Calculated properties

DFT (LDA) run on Li2TlAsS4 (I-42m) finished: formation enthalpy = -0.71 eV atom⁻¹
SevenNet-0 (machine-learned potential) run on VGa3 (I4/mmm) finished: formation enthalpy = -0.13 eV atom⁻¹
DFT-PBEsol run on MgZn2O3 (P3m1) finished: formation enthalpy = -1.89 eV atom⁻¹
DFT-PBEsol run on BeAl2Te3Se (P1) finished: formation enthalpy = -0.47 eV atom⁻¹
DFT-HSE06 run on WHfTiO6 (P1) finished: formation enthalpy = -2.58 eV atom⁻¹
DFT-PBEsol run on CoPt8 (I4/mmm) (remark: doubtful: two programs disagree under PBEsol) finished: formation enthalpy = -0.03 eV atom⁻¹
SG4 run on Ag4InGa3Sb4 (Pm) finished: formation enthalpy = 0.03 eV atom⁻¹
DFT-r2SCAN run on Ag2In2SeSTe2 (P1) finished: formation enthalpy = -0.46 eV atom⁻¹
DFT-PBEsol run on BeCd4Te5 (I-4) finished: formation enthalpy = -0.37 eV atom⁻¹
rVV10 run on PtGeS2Se (C2/m) finished: formation enthalpy = -0.39 eV atom⁻¹
DFT-PBEsol run on HfPb2GeO8 (Cmm2) finished: formation enthalpy = -1.77 eV atom⁻¹
r2SCAN+D3(BJ) run on Cd5S2Se2Te (R3m) finished: formation enthalpy = -0.71 eV atom⁻¹
DFT-HSE06 run on BaCaZnMg (F-43m) (remark: doubtful: it includes the strain energy of another functional's geometry) finished: formation enthalpy = -0.07 eV atom⁻¹
vdW-DF3-opt1 run on CdHg3Se3Te (R3m) finished: formation enthalpy = -0.21 eV atom⁻¹
PET-OMat-S (machine-learned potential) run on Ni4Mn3Cu (Fmm2) finished: formation enthalpy = 0.03 eV atom⁻¹
DFT-r2SCAN run on BaIrRhO6 (P312) finished: formation enthalpy = -1.39 eV atom⁻¹
SOGGA run on Ga5PAs2Sb2 (Imm2) finished: formation enthalpy = -0.19 eV atom⁻¹
DFT (LDA) run on CoNi2Zn3 (P4/mmm) (remark: doubtful: it includes the strain energy of another functional's geometry) finished: formation enthalpy = -0.21 eV atom⁻¹
DFT-PBEsol run on BaCa2Mg (P4/mmm) finished: formation enthalpy = -0.01 eV atom⁻¹
MACE-MPA-0 (machine-learned potential) run on ZrVCo (Imma) finished: formation enthalpy = -0.24 eV atom⁻¹
PBEsol+D3(BJ) run on RbNa2BiBr6 (R3) (remark: doubtful: it includes the strain energy of another functional's geometry) finished: formation enthalpy = -1.50 eV atom⁻¹
WC run on ScInAl2N4 (P2/m) finished: formation enthalpy = -1.03 eV atom⁻¹
r2SCAN+rVV10 run on CdRu2Al3 (P4/mmm) finished: formation enthalpy = -0.50 eV atom⁻¹
HSE06+D3(BJ) run on GaIBr (C2/m) finished: formation enthalpy = -0.91 eV atom⁻¹
DFT (LDA) run on Li6SbO5I (F-43m) finished: formation enthalpy = -1.93 eV atom⁻¹
optB88-vdW run on PtCu2 (C2/m) finished: formation enthalpy = -0.12 eV atom⁻¹
rVV10 run on CaLaCd2Si2 (Imm2) (remark: doubtful: it includes the strain energy of another functional's geometry) finished: formation enthalpy = -0.34 eV atom⁻¹
N12 run on Ca2PdZn2 (Immm) finished: formation enthalpy = -0.35 eV atom⁻¹
PET-OMat-S (machine-learned potential) run on BaLaPd2Sb2 (P-3m1) finished: formation enthalpy = -1.04 eV atom⁻¹
rMS-RPBEl run on Ca2Pd3Au (R-3m) finished: formation enthalpy = -0.70 eV atom⁻¹
r2SCAN+D3(BJ) run on Ta3Nb5Pt2 (Amm2) finished: formation enthalpy = -0.24 eV atom⁻¹
DFT-PBEsol run on Ru3Ir (Pmm2) finished: formation enthalpy = -0.05 eV atom⁻¹